crystal  symmetry  method  remark  energy of mixing from VS2 and GeS2 in the P42/mnm structure [meV/atom]
V3GeS8  Immm  PBEsol  doubtful: the cell and its end members may not have kept one structure  15.57